Simulation summary

r2SCAN predicts that a vacancy of In in bixbyite In2O3 [Ia-3] (on the In site with 6 O neighbours at a mean 2.19 Å, net spin 3 μB at charge +2 and 2 μB at charge +1) (remark: the same atoms are lower as another defect; the spin is unsure; one charge would lose its carrier to a band) has a mass-weighted displacement ΔQ between the charge states (+2/+1) of 1.97 amu^½ Å and a largest displacement of an atom between the charge states (+2/+1) of 0.08 Å.
RPBE//rev-vdW-DF2 gives the reaction Si(CH3)2(N(C(CH3)(NCH3))(CH3))* → Si(CH3)(N(C(CH3)(NCH3))(CH3))* + CH3* on Ir(111) (remark: only an estimate, as no saddle converged) an activation barrier from the adsorbed reactant of 0.60 eV.
r2SCAN predicts that the 11 non-hydroxyl O atoms (those within 4 Å of the defect) at interstitial H (charge -1; as a hydroxyl; nearest metals Ga at 2.6 Å, Ga at 2.6 Å, In at 2.8 Å, Ga at 3.1 Å and Ga at 3.1 Å) in amorphous indium gallium oxide with an atomic In:Ga ratio of 1:5 (remark: not checked against measurements; a learned potential made the glass; metals trap two of the electrons, and in HSE06 such forms are almost never as stable as charge +1; without the cell's charged background, about 0.2 eV higher per unit of positive charge) has a mean initial-state O 1s binding-energy shift (relative to the same atoms without the defect) of 0.00 eV.
B3LYP-D4/C-PCM with no outer waters gives aqueous [TaOF5]²⁻ (octahedral, singlet) a highest harmonic wavenumber of 844 cm-1.
LDA predicts that a SrTiO$_{3}$–SrZrO$_{3}$ perovskite superlattice with (111) orientation (repeating sequence of 3 then 1 cation planes, unstressed cell) (remark: not checked against measurements) has an energy relative to 0.75 perovskite SrTiO3 + 0.25 perovskite SrZrO3 of 65.2 meV per formula unit.
r2SCAN-D4//ωB97X-D3(BJ) predicts that the gas-phase ion-pair formation e⁻ + TiCl3(OiPr) → TiCl3⁻ + OiPr⁺ (rearranged) + e⁻ (remark: not checked against measurements) has a thermochemical threshold energy at 0 K of 8.14 eV.
CCSD(T)//ωB97X-D3(BJ) predicts that the gas-phase dissociative ionization e⁻ + GeHMe → GeMe + H⁺ + 2 e⁻ (remark: not checked against measurements) has a thermochemical threshold energy at 0 K of 16.52 eV.
rev-vdW-DF2 gives C$_{2}$H$_{4}$ on Mo(111) a shortest bond from adsorbate C to surface Mo of 2.30 Å, a longest C-H bond length within the adsorbate of 1.13 Å and a C-C bond length within the adsorbate of 1.49 Å.
r2SCAN on r2SCAN+rVV10 geometries predicts that an Al atom (bonded to 3 Cl, and to O of the surface) of intact adsorbed AlCl3 on 0.25 ML O(hcp)/Ru(0001)-(2×2) (adsorption density 0.99 nm⁻²) has a Bader charge of Al (ground state) of 2.40 e, a Bader charge of Al (with the core hole, counting its charge) of 2.60 e and an adsorbate's gain of Bader electrons with the core hole (which overstates the charge transfer) of 0.42.
PBEsol gives the band of the antisymmetric N-H stretch of weakly hydrogen-bonded NH2 bonded to Si (5 modes per cell) at the reacting site before the step N-H* + Hf(NMe2)4 → N-Hf(NMe2)3* + HNMe2 on β-Si$_{3}$N$_{4}$(0001) functionalized with NH$_{2}$ at 6.0/nm² and NH at 6.0/nm² (computational cell 1.5 nm² in area) (remark: not checked against measurements; rough, from few k-points) an infrared intensity (per cell, summed over both in-plane directions) of 180 km/mol.
transition-state theory on rev-vdW-DF2//r2SCAN+rVV10 gives the reaction [C2H3O2]* + Hf(OtBu)4 → OtBu* + [C2H3O2]Hf(OtBu)3* (Hf(OtBu)4 = tetrakis(tert-butoxo)hafnium) at a full inhibitor layer of acetic acid (bound by AcOH → C2H3O2* + ½ H2; 7.4 per nm²) on W (110), bare (cell footprint 1.48 nm², gas pressure set to 10 Pa) (remark: not checked against measurements; a surface atom is drawn up, over an unknown barrier; from a constrained structure, not a true saddle; the final products' energy is unknown; with estimated vibrations) a log10 of the net rate per site in s⁻¹, ignoring competing reactions (150 °C) of -100.7, a log10 of the net rate per site in s⁻¹, ignoring competing reactions (250 °C) of -82.9 and a log10 of the net rate per site in s⁻¹, ignoring competing reactions (350 °C) of -70.7.
harmonic transition-state theory on rev-vdW-DF2 predicts that the reaction Si2H6* → SiH3SiH2* + H* on Si-terminated tetragonal MoSi2(112) precovered with 16.9 Si per nm² (1.24 nm² cell) (remark: this method missed its lab check on clean surfaces' barriers; the layer has a lower arrangement that the search missed; the surface itself rearranges; counts from the reactant's rearranged layer) has a log10 of the reaction probability per collision from the gas (300 °C) of -1.8.
B2GP-PLYP-D3(BJ)//ωB97X-D3(BJ) predicts that dissociative ionization of gaseous ZnCl(OH) to ZnCl⁺ + OH + 2e⁻ by electron impact (remark: not checked against measurements) has a thermochemical threshold energy at 0 K of 13.03 eV.
ωB97M-V//ωB97X-D3(BJ) predicts that gaseous TaBr4 (name: tantalum tetrabromide) (remark: not checked against measurements) has a vertical ionization energy of 7.38 eV, an adiabatic ionization energy of 7.06 eV, a vertical electron affinity of 1.94 eV, an adiabatic electron affinity of 2.22 eV and an anion vertical detachment energy of 2.54 eV.
HSE06 predicts that Ru on Al's site in a stack of amorphous Al2O3 between Ru(0001) electrodes (N = 10.5×10¹³ cm⁻², 2.0 Å from the electrode's outermost plane at interface 1, site with 3 O and 2 Ru bonds) (remark: one site in one model; includes a false magnetism of the electrode; only its sign was checked against measurements) has a shift of the electron barrier (positive if the effective work function rises) of 0.43 eV.
r2SCAN + transition-state theory with a kT/h prefactor gives a Si dangling bond (two Si and one O back bonds) near the interface of La-doped HfO$_{2}$/SiO$_{2}$/Si(001) (0.5 Å into the Si from interface 1, the upper (001) face of Si against SiO2, total charge 0, reaction: Si• + H2 → Si-H + H) (remark: one path at one site in one model; the released atom ends up bonded, not free; may include a change elsewhere in the stack; the same calculation in HSE06 missed its lab check) a log10 of the zero-point-corrected forward rate per second (at 125 °C) of 2.7 and a log10 of the zero-point-corrected forward rate per second (at 400 °C) of 7.1.
scalar-relativistic CCSD(T) predicts that a free pair of neutral cobalt and zirconium atoms (state: lowest found, energy reference: free atoms) (remark: not checked against measurements) has an interaction energy (0.35 Å apart) of 4754.6 eV, an interaction energy (0.4 Å apart) of 3312.9 eV, an interaction energy (0.45 Å apart) of 2371.2 eV, an interaction energy (0.5 Å apart) of 1728.0 eV, an interaction energy (0.6 Å apart) of 972.4 eV and an interaction energy (0.7 Å apart) of 530.7 eV.
r2SCAN predicts that an H atom (neighbours Zn at 1.63 Å (which has 3 O), Zn at 1.86 Å (3 O), In at 2.30 Å (5 O); nearest O at 2.76 and 2.89 Å; H at 1.98 Å) at an O vacancy holding two H (charge +1; as two H on metals; the missing O was bonded to 1 In and 3 Zn; nearest metals Zn at 1.9 Å, Zn at 2.1 Å, Zn at 2.2 Å, In at 2.4 Å and Zn at 3.0 Å) in amorphous indium zinc oxide with an atomic In:Zn ratio of 1:3 (remark: a learned potential made the glass; the structure isn't a minimum in HSE06; this form is never the stable one in HSE06) has a net s spin on the atom (in its PAW sphere) of 0.051 electrons.
PBE0-D3(BJ)//ωB97X-D3(BJ) gives the gas-phase dissociative electron attachment e⁻ + MoO2Cl2(SMe2) → MoOCl2(SMe2)⁻ + O (remark: not checked against measurements) a thermochemical threshold energy at 0 K of 3.76 eV.
r2SCAN+rVV10 gives a surface Al atom (bonded to 6 Ni and 2 Al, and to 2 F of the adsorbate; 0.2 Å above the adsorbate-free surface's top heavy atom) beside reacted XeF2 (split into Xe (with no bond to the surface) and 2 × F (on Al)) on pristine NiAl(110) (adsorption density 1.08 nm⁻²) (remark: other products may be lower) a shortest bond length Al-Ni of 2.58 Å, a longest bond length Al-Ni of 2.65 Å, a bond length Al-Al of 2.81 Å and a bond length Al-F (to the adsorbate) of 1.87 Å.
LC-ωPBE-D3(BJ)/SMD//B3LYP-D4 with no outer waters gives the aqueous conversion of [WO2(C2H4NO2)(C2H5NO2)(OH)] (distorted octahedral, singlet, ligand bound by 1 amine N and 2 carboxyl O, protonated at amine N) to [WO2(C2H4NO2)2] (octahedral, singlet, ligand bound by 2 amine N and 2 carboxyl O) (balanced by liquid water; ligand, in any protonation state: glycinate) (remark: not checked against measurements) a standard Gibbs energy change at 25 °C of 7.3 kJ/mol.
a collision-limit estimate on r2SCAN-D4//PBE0-D3(BJ) with Lindemann falloff predicts that the gas-phase reaction Al(dmap)Cl2 → Al(CH3NCH2CH(CH3)O)Cl2 + CH3 (dmap: 1-dimethylamino-2-propoxide) (remark: not checked against measurements) has a log10 of an upper bound on the rate constant in s⁻¹ (300 °C, in 100 Pa of N2) of -6.1.
r2SCAN ΔSCF on r2SCAN+rVV10 geometries predicts that a surface Ti atom (bonded to 7 Si, and to F of the adsorbate; level with the adsorbate-free surface's top heavy atom) beside intact adsorbed SiF4 on pristine (001) facet of C54-type TiSi$_{2}$ (adsorption density 0.64 nm⁻²) (remark: its lab check passed, but had no case like this; the thin slab distorts; the surface is metastable, as it has a lower form; its calibration, in a metal, may not carry over; a bond of the surface opens) has a core-level Ti 2p3/2 binding energy (from the Fermi level, calibrated to one measured line) of 454.13 eV.
r2SCAN+rVV10 gives the reaction B-N + H2 → B-H + H-N of one molecule with one B-N bond in amorphous SiBCN containing 8 atomic percent hydrogen (modeled as Si$_{28}$B$_{24}$N$_{54}$C$_{8}$H$_{10}$) (at one 1.44 Å bond picked for a low product, with the attacked B bonded to 2 N and 1 C, and the leaving N to 1 H and 2 B at angles of 104° and 114° to the bond) (remark: the glass is a bond-switching model; this glass's gap and easiest reactions may be those of defects; a higher saddle may lie on the way) a zero-point correction to the transition-state energy (relative to the free gas and the empty glass) of 0.18 eV.
r2SCAN predicts that the Σ27 (552)[1-10] symmetric tilt grain boundary in CsCl-type IrAl (remark: not checked against measurements; a lower structure may exist; may depend on the cell's size) has a work of separation of 3.23 J/m².
ωB97X-D3(BJ) gives gaseous AsCl2⁻ (singlet, anion of: arsenic dichloride) (remark: a ground state's spin is unsure) a harmonic wavenumber (mode 1 of 3 in ascending order) of 139 cm-1, a harmonic wavenumber (mode 2 of 3 in ascending order) of 326 cm-1 and a harmonic wavenumber (mode 3 of 3 in ascending order) of 359 cm-1.
HSE06-D3//r2SCAN+rVV10 gives OH adsorbed on amorphous SiO2 with 4.1 OH per nm² (0.69 intact molecules per nm²) (remark: the same calculation in r2SCAN+rVV10 missed its lab check; distant slab atoms move, so it may depend on the cell's size; one small patch, and a learned potential made the glass; the surface is metastable, as it has a lower form; a bond of the surface opens) an adsorption energy (negative if bound) of -0.82 eV.
r2SCAN predicts that a single oxygen vacancy with an added NH unit near the amorphous HfO$_{2}$/amorphous In$_{3}$GaZn$_{2}$O$_{8}$ heterointerface (0.5 Å into the a-In$_{3}$GaZn$_{2}$O$_{8}$ from interface 1) (remark: one site in one model; a metastable level in HSE06; the glass itself may hold the carrier; the passivant doesn't stay bonded at the defect; includes a wider rearrangement of the stack; the same calculation in HSE06 missed its lab check) has a transition level above valence band of amorphous In3GaZn2O8 (+4/+3) of 0.36 eV, a transition level above valence band of amorphous In3GaZn2O8 (+3/+2) of 0.40 eV and a transition level above valence band of amorphous In3GaZn2O8 (+2/+1) of 0.24 eV.
PBEsol with spin-orbit coupling predicts that an SnS-type monolayer of GeS (at +4% strain along the zigzag axis with the other axis held, relaxed from a polar start) (remark: not checked against measurements) has a computed band gap of 1.5 eV.
r2SCAN+rVV10 predicts that sphalerite-type AlN with Mg and Si occupying 4.17% and 4.17% of the cation sublattice, respectively (σ = 0, single SQS configuration, Al$_{44}$Mg$_{2}$Si$_{2}$N$_{48}$) has a mean Bader charge of Al of 2.49 e, a mean Bader charge of Si of 3.14 e, a mean Bader charge of Mg of 1.69 e and a mean Bader charge of N of -2.49 e.
HSE06 gives free-standing 2H-MoSe$_{2}$ ML with Nb at one Mo site and an H atom adsorbed beside it (remark: the same atoms are lower as another defect; a lower bound, as the guest's own compounds aren't counted; not checked against measurements) a formation energy when neutral (Mo-rich, with Nb from bcc Nb and H from H2 gas) of -0.11 eV and a formation energy when neutral (Se-rich, with Nb from bcc Nb and H from H2 gas) of -2.42 eV.
RPBE on r2SCAN geometries predicts that an extra Ag atom in amorphous Ti42Si8N50 (relaxed from the largest voids, mean over sites) (remark: the same calculation in r2SCAN missed its lab check; a learned potential made the glass; the glass settled further at some sites; single hops understate the barrier to diffusion) has a barrier of the easiest single hop of 1.80 eV and a solution energy at the easiest hop's saddle (against bulk Ag) of 2.97 eV.